DFT results

Within r2SCAN, orthorhombic Ba7HfTa8O16N8 [Pmm2, No. 25] is found to have a net magnetic moment μ of 0.00 Bohr magnetons per atom. Within r2SCAN, AlB2-type LuB2 [P6/mmm] is found to have a mass per unit volume of 9.79 g/cm^3, an E_compound − E_competing phases of -170 meV atom⁻¹, a cohesive energy per atom of 6.34 eV per atom and a D(EF) of 0.26 per eV per atom. In experiments on it, the density is 9.76 g/cm³ (AlB2 type, calculated from lattice constants). Within r2SCAN+rVV10, hexagonal Nb3VTe8 [P-6m2, No. 187] (remark: the magnetic order is undecided) is found to have a maximum local moment m_max of 1.39 μ_B, a magnetization of 0.13 T, a spin polarization ratio at the Fermi energy (absolute value) of 16 % and an energy gain of the FM state over the most stable alternative spin configuration of 0.0 meV per magnetic atom. Within r2SCAN, a (110)-oriented surface of cubic IrBe [Pm-3m, No. 221] is found to have a ΔE_ads of undissociated N2 at the r²SCAN level of -0.73 eV. La3CSb [P4/mbm] was studied in r2SCAN, where its E_f equals -0.72 eV per atom. Within the study of adsorption in HSE06+D4 (starting from r2SCAN's structures), a (011)-oriented surface of monoclinic AgVOF4 [P21/c, No. 14] is found to have an E_ads of CO (HSE06+D4) of -0.76 eV. Within PBEsol, orthorhombic LuPdGa2 [Cmcm, No. 63] is found to have a mass per unit volume of 10.10 g/cm^3, an E_compound − E_competing phases of -34 meV atom⁻¹ and a D(EF) of 0.37 per eV per atom. PdZnIn [Cmcm] was studied in r2SCAN, where its mass per unit volume equals 9.18 g/cm^3, its E_compound − E_competing phases equals 27 meV atom⁻¹, its cohesive energy per atom equals 3.10 eV per atom and its D(EF) equals 0.27 per eV per atom. A (0001)-oriented surface of trigonal Ta2Be3 [P-3m1, No. 164] was studied in r2SCAN, where its surface energy σ equals 2.55 J m⁻². hexagonal TiMn6Ge6 [P6/mmm, No. 191] was studied in r2SCAN, where its net magnetic moment μ equals 1.00 Bohr magnetons per atom. Within r2SCAN+U, the Va_O× defect in monoclinic RbFeBP2O8(OH) [P21/c, No. 14] is found to have a net moment change per monovacancy (ΔM_vac) of 0.00 μ_B. cubic Zr31GeN32 [Pm-3m, No. 221] was studied in r2SCAN, where its net magnetic moment μ equals 0.00 Bohr magnetons per atom. Zintl phase sodium thallide was studied in r2SCAN, where its elastic shear modulus equals 9 GPa and its Young's modulus of elasticity equals 25 GPa. Hg2CdS3 [Cc] was studied in derived from HSE06, and from the study of doping limits (r2SCAN+rVV10, against HSE06's band edges), where its energy difference between the n-type and p-type doping limits equals 1.50 eV. monoclinic K3Mn2O8 [P21/m, No. 11] was studied in HSE06, where its calculated band gap equals 1.20 eV. Within r2SCAN, ε-iron monosilicide [P213, No. 198] (no spin) is found to have a mass per unit volume of 6.53 g/cm^3 and a cohesive energy per atom of 4.94 eV per atom. As measured, FeSi (P213) has a density of 6.1 g/cm³ (300 K). Within r2SCAN0, triclinic CrHf7O16 [P1, No. 1] is found to have a mean atomic volume of 11.2 A^3/atom. Within a search for hops corrected in HSE06 (with a learned potential, which alone relaxed some or all structures), orthorhombic Y3AlO6 [Cmc21, No. 36] is found to have a HSE06 migration barrier of interstitial Cu along the lowest-energy path of 0.582 eV. A (100)-oriented surface of orthorhombic Cd2ZnS3 [Imm2, No. 44] was studied in r2SCAN+rVV10, where its electron affinity χ from a semilocal functional equals 4.51 eV and its semilocal ionization energy equals 6.26 eV. orthorhombic ammonium tribromostannate(II) (NH4SnBr3) [Pna21, No. 33] (no spin) was studied in r2SCAN+rVV10, where its calculated band gap equals 3.09 eV. Within r2SCAN with spin-orbit coupling, Sn2Sb2Te5 [P-3m1] is found to have an electronic band gap (r2SCAN meta-GGA, SOC included) of 0.08 eV. Within r2SCAN, orthorhombic CsVWO6 [Imma, No. 74] is found to have a calculated band gap of 2.00 eV. Within LDA, Ca2AgAl [Cmcm] is found to have a mass per unit volume of 3.78 g/cm^3, an E_compound − E_competing phases of 35 meV atom⁻¹ and a D(EF) of 0.65 per eV per atom. tetragonal KCu7P8N16 [I-4, No. 82] (no spin) was studied in B3LYP, where its calculated band gap equals 3.99 eV.